Calculations on a Ca3PdCu(010) slab (No. 11) (4.2 Å thick film) with HSE12s+SOC yield a workfunction of 2.70 eV.
With hybrid DFT (HSE06), we obtain for a SrGaBi(110) slab (No. 62) (8.4 Å thick film) a workfunction of 3.42 eV.
Calculations on a Sc4RhGa3(110) slab (No. 123) (4.7 Å thick film) with HSEsol yield a workfunction of 3.82 eV.
Calculations on a CaRu2As2(100) slab (No. 139) (4.2 Å thick film) with WC yield a workfunction of 4.30 eV.
With DFT-PBEsol, we obtain for an YPdGa(001) slab (No. 62) (11.3 Å thick film) a workfunction of 3.25 eV.
With hybrid DFT (HSE06), we obtain for the (101) surface of U3Si (I4/mcm) (7.3 Å film) a workfunction of 3.37 eV.
With HISS, we obtain for the (101) surface of YCu4Zn2 (I4/mmm) (7.8 Å film) a workfunction of 4.51 eV.
Calculations on the (001) surface of Sn3TeSe3 (P21/m) (11.6 Å film) with DFT-PBEsol yield a workfunction of 4.56 eV.
Calculations on a (001) film of YScSb2 (about 8 Å thick ({110} on the underlying cubic axes), with Bi for the outermost Sb) with PBEsol+SOC yield a workfunction of 3.91 eV.
With hybrid DFT (HSE06), we obtain for an YZrBi(100) slab (No. 139) (6.4 Å thick film) a workfunction of 3.44 eV.
Calculations on an AgCu9(100) slab (No. 12) (16.2 Å thick film) with vdW-DF3-opt2 yield a workfunction of 4.58 eV.
Calculations on a Rh2AgGa2(100) slab (No. 127) (14.2 Å thick film) with DFT (r2SCAN) yield a workfunction of 4.47 eV.
With r²SCAN+rVV10, we obtain for a Zr2Ni2GaSb(110) slab (No. 122) (8.4 Å thick film) a workfunction of 3.97 eV.
With DFT-PBEsol, we obtain for the (100) surface of BaPt2Zn2 (I4/mmm) (8.6 Å film) a workfunction of 3.52 eV.
With DFT-PBEsol, we obtain for a Pd3AuSb8(0001) slab (No. 148) (3.8 Å thick film) a workfunction of 4.30 eV.
With DFT-PBEsol, we obtain for the (001) surface of HfTi4N4 (I4/m) (4.2 Å film) a workfunction of 2.80 eV.
With HSEsol+SOC, we obtain for a TiVMo2N4(11-20) slab (No. 156) (5.6 Å thick film) a workfunction of 3.88 eV.
Calculations on a (110) surface slab of Mg4ZnGa (thickness ≈ 12 Å) with DFT-PBEsol yield a workfunction of 3.84 eV.
With r²SCAN+SOC, we obtain for a MgSc2Hf(110) slab (No. 123) (11.3 Å thick film) a workfunction of 3.41 eV.
With WC, we obtain for a freestanding sheet of VPtSe3Te (remark: doubtful) a workfunction of 4.98 eV.
With DFT (r2SCAN), we obtain for the (110) surface of Y5Te (P4/mmm) (8.0 Å film) a workfunction of 3.02 eV.
Calculations on a Rh3In(100) slab (No. 59) (9.0 Å thick film) with DFT (r2SCAN) yield a workfunction of 4.75 eV.
Calculations on the (110) surface of RuPt4Pd (P4/mmm) (3.9 Å film) with r²SCAN+D3(BJ) yield a workfunction of 5.58 eV.
With GAM, we obtain for a Zr3CoSi2(100) slab (No. 62) (10.5 Å thick film) a workfunction of 3.85 eV.